Computed values

Compound & Symmetry & Method & Formation energy per atom [eV/atom] \\
\hline
orthorhombic KLa$_2$NaO$_4$ & Pmma, orthorhombic & r2SCAN & -2.83 \\